According to LDA, ZrO<sub>2</sub> in the monoclinic P21/c structure, Si content 6.25% of cation sites, uncompensated oxygen-vacancy content 3.12% of oxygen sites (fully relaxed, single Zr<sub>30</sub>Si<sub>2</sub>O<sub>62</sub> SQS) (remark: not checked against measurements) has a ΔE relative to the polar Pca2_1 phase of -18.0 meV per formula unit.
At the HSE06 on r2SCAN+rVV10 geometries level, antipolar Pbca-Hf<sub>0.5</sub>Zr<sub>0.5</sub>O<sub>2</sub> with 3.12% of the host cations replaced by lead and 1.56% of the oxygen sites left vacant to compensate (fully relaxed, single Zr<sub>16</sub>Hf<sub>15</sub>PbO<sub>63</sub> SQS) (remark: not checked against measurements) shows a ΔE relative to the polar Pca2_1 phase of -6.9 meV per formula unit.
According to r2SCAN+rVV10, tetragonal (P42/nmc) ZrO2 with Sc on 6.25% of the cation sites, compensating vacancies on 1.56% of the O sites and uncompensated vacancies on 1.56% of the O sites (stress-free, one quasi-random Zr30Sc2O62 cell) (remark: this method missed its lab check) has a ΔE relative to the polar Pca2_1 phase of 5.1 meV per formula unit.
At the HSE06 on r2SCAN+rVV10 geometries level, P42/nmc-phase ZrO<sub>2</sub> with 3.12% La and 3.12% Y cation substitution, compensated by vacancies on 1.56% of the O sites (fully relaxed, single Zr<sub>30</sub>LaYO<sub>63</sub> SQS) (remark: the same calculation in r2SCAN+rVV10 missed its lab check) shows a ΔE relative to the polar Pca2_1 phase of 5.9 meV per formula unit.
According to r2SCAN, gadolinium and tantalum co-doped o-Hf<sub>0.5</sub>Zr<sub>0.5</sub>O<sub>2</sub> (Pbcn), dopant contents 3.12% Gd and 3.12% Ta of cation sites (fully relaxed, single Hf<sub>15</sub>Zr<sub>15</sub>GdTaO<sub>64</sub> SQS) (remark: not checked against measurements) has a ΔE relative to the polar Pca2_1 phase of 40.0 meV per formula unit.
At the r2SCAN+rVV10 level, Hf<sub>0.5</sub>Zr<sub>0.5</sub>O<sub>2</sub> in the monoclinic P21/c structure, Si content 6.25% of cation sites, uncompensated oxygen-vacancy content 3.12% of oxygen sites (fully relaxed, single Hf<sub>15</sub>Zr<sub>15</sub>Si<sub>2</sub>O<sub>62</sub> SQS) (remark: not checked against measurements; the polar phase is strongly distorted) shows a ΔE relative to the polar Pca2_1 phase of -26.0 meV per formula unit.
At the HSE06 on r2SCAN+rVV10 geometries level, antipolar orthorhombic (Pbca) HfO2 with Y on 12.5% of the cation sites and compensating vacancies on 3.12% of the O sites, with the dopants filling adjacent cation planes in turn, normal to the polar phase's a axis (fully relaxed Hf<sub>28</sub>Y<sub>4</sub>O<sub>62</sub> supercell) (remark: not checked against measurements) shows a ΔE relative to the polar Pca2_1 phase of -5.2 meV per formula unit.
At the LDA level, Co-doped monoclinic Hf<sub>0.5</sub>Zr<sub>0.5</sub>O<sub>2</sub> (P21/c) with Co on 6.25% of cation sites and charge-compensating vacancies on 3.12% of O sites (fully relaxed, single Hf<sub>15</sub>Zr<sub>15</sub>Co<sub>2</sub>O<sub>62</sub> SQS) (remark: not checked against measurements) shows a ΔE relative to the polar Pca2_1 phase of -47.2 meV per formula unit.
At the PBEsol level, P42/nmc Hf<sub>0.5</sub>Zr<sub>0.5</sub>O<sub>2</sub> containing 6.25 cation% Y, compensating O vacancies on 1.56% and further uncompensated O vacancies on 1.56% of the O sites (fully relaxed, single Hf<sub>15</sub>Zr<sub>15</sub>Y<sub>2</sub>O<sub>62</sub> SQS) (remark: the same calculation in r2SCAN+rVV10 missed its lab check) shows a ΔE relative to the polar Pca2_1 phase of 12.4 meV per formula unit.
At the r2SCAN level, antipolar Pbca-Hf<sub>0.5</sub>Zr<sub>0.5</sub>O<sub>2</sub> with 12.5% of the host cations replaced by antimony and 3.12% of the oxygen sites left vacant to compensate (fully relaxed, single Hf<sub>14</sub>Zr<sub>14</sub>Sb<sub>4</sub>O<sub>62</sub> SQS) (remark: not checked against measurements) shows a ΔE relative to the polar Pca2_1 phase of 21.1 meV per formula unit.
According to LDA, tin-doped ZrO<sub>2</sub>, monoclinic P21/c polymorph, 6.25% cation-site doping (fully relaxed, single Zr<sub>30</sub>Sn<sub>2</sub>O<sub>64</sub> SQS) (remark: not checked against measurements) has a ΔE relative to the polar Pca2_1 phase of -34.6 meV per formula unit.
At the PBEsol level, Mg-doped monoclinic ZrO<sub>2</sub> (P21/c) with Mg on 9.38% of cation sites and charge-compensating vacancies on 4.69% of O sites (fully relaxed, single Zr<sub>29</sub>Mg<sub>3</sub>O<sub>61</sub> SQS) (remark: not checked against measurements; a more distorted form of the stress-free polar phase is lower) shows a ΔE relative to the polar Pca2_1 phase of -44.0 meV per formula unit.
At the r2SCAN level, antipolar Pbca-ZrO<sub>2</sub> with 18.8% of the host cations replaced by cerium (fully relaxed, single Zr<sub>26</sub>Ce<sub>6</sub>O<sub>64</sub> SQS) (remark: not checked against measurements) shows a ΔE relative to the polar Pca2_1 phase of 2.6 meV per formula unit.
According to LDA, the antipolar o-phase of HfO<sub>2</sub> with space group P 2_1/b 2_1/c 2_1/a (Pbca) (no applied stress or strain) (remark: not checked against measurements) has a ΔE relative to the polar Pca2_1 phase of -18.6 meV per formula unit.
At the HSE06 on r2SCAN+rVV10 geometries level, P42/nmc-phase Hf<sub>0.5</sub>Zr<sub>0.5</sub>O<sub>2</sub> with 12.5% Gd and 6.25% Si cation substitution, compensated by vacancies on 3.12% of the O sites (fully relaxed, single Hf<sub>13</sub>Zr<sub>13</sub>Gd<sub>4</sub>Si<sub>2</sub>O<sub>62</sub> SQS) (remark: the same calculation in r2SCAN+rVV10 missed its lab check; a more distorted form of the stress-free polar phase is lower; the tetragonal cell is distorted, and is tetragonal only on average) shows a ΔE relative to the polar Pca2_1 phase of -54.5 meV per formula unit.
According to r2SCAN, antipolar orthorhombic ZrO<sub>2</sub> (space group Pbca) with substitutional aluminum at 6.25% of cation sites, charge-compensating vacancies at 1.56% of O sites and uncompensated vacancies at another 3.12% of O sites (fully relaxed, single Zr<sub>30</sub>Al<sub>2</sub>O<sub>61</sub> SQS) (remark: not checked against measurements) has a ΔE relative to the polar Pca2_1 phase of 23.2 meV per formula unit.
According to PBEsol, antipolar orthorhombic (Pbca) Hf<sub>0.5</sub>Zr<sub>0.5</sub>O<sub>2</sub> with W on 12.5% of the cation sites and charge-compensating vacancies on 6.25% of the cation sites (fully relaxed, single Zr<sub>14</sub>Hf<sub>12</sub>W<sub>4</sub>O<sub>64</sub> SQS) (remark: not checked against measurements; the polar phase is strongly distorted) has a ΔE relative to the polar Pca2_1 phase of 3.8 meV per formula unit.
According to HSE06 on r2SCAN+rVV10 geometries, Al,Ga-codoped m-ZrO<sub>2</sub> (P21/c), 3.12% Al and 3.12% Ga per cation site, compensating V_O on 1.56% of O sites (fully relaxed, single Zr<sub>30</sub>AlGaO<sub>63</sub> SQS) (remark: not checked against measurements) has a ΔE relative to the polar Pca2_1 phase of -61.6 meV per formula unit.
According to r2SCAN+rVV10, monoclinic (P21/c) HfO2 with La on 6.25% of the cation sites and W on 3.12% of the cation sites (stress-free, one quasi-random Hf29La2WO64 cell) (remark: not checked against measurements) has a ΔE relative to the polar Pca2_1 phase of -21.9 meV per formula unit.
At the r2SCAN+rVV10 level, charge-compensated La-doped HfO<sub>2</sub>, space group Pbcn (No. 60), 12.5% cation-site doping, 3.12% of O sites vacant (fully relaxed, single Hf<sub>28</sub>La<sub>4</sub>O<sub>62</sub> SQS) (remark: not checked against measurements) shows a ΔE relative to the polar Pca2_1 phase of 50.7 meV per formula unit.
According to HSE06 on r2SCAN+rVV10 geometries, (La, Y)-codoped ZrO<sub>2</sub> in the antipolar Pbca structure (6.25% and 6.25% cation substitution, respectively, with compensating vacancies at 3.12% of O sites) (fully relaxed, single Zr<sub>28</sub>La<sub>2</sub>Y<sub>2</sub>O<sub>62</sub> SQS) (remark: not checked against measurements; the polar phase is strongly distorted) has a ΔE relative to the polar Pca2_1 phase of 2.3 meV per formula unit.
According to r2SCAN, t-phase ZrO<sub>2</sub> (P42/nmc) with 6.25% Zn (cation-site basis) and 3.12% compensating O vacancies (O-site basis) (fully relaxed, single Zr<sub>30</sub>Zn<sub>2</sub>O<sub>62</sub> SQS) (remark: the same calculation in r2SCAN+rVV10 missed its lab check) has a ΔE relative to the polar Pca2_1 phase of -11.9 meV per formula unit.
According to PBEsol, antipolar Pbca-ZrO<sub>2</sub> with 3.12% of the host cations replaced by barium and 1.56% of the oxygen sites left vacant to compensate (fully relaxed, single Zr<sub>31</sub>BaO<sub>63</sub> SQS) (remark: not checked against measurements) has a ΔE relative to the polar Pca2_1 phase of -11.5 meV per formula unit.
At the r2SCAN+rVV10 level, antipolar Pbca-ZrO<sub>2</sub> with 6.25% of the host cations replaced by nickel and 3.12% of the oxygen sites left vacant to compensate (fully relaxed, single Zr<sub>30</sub>Ni<sub>2</sub>O<sub>62</sub> SQS) (remark: not checked against measurements) shows a ΔE relative to the polar Pca2_1 phase of -8.0 meV per formula unit.